Y3Ag (Immm)
functional: DFT (r2SCAN)
interband ε_2 at 3 eV: 8.3
interband ε_2 at 5 eV: 4.3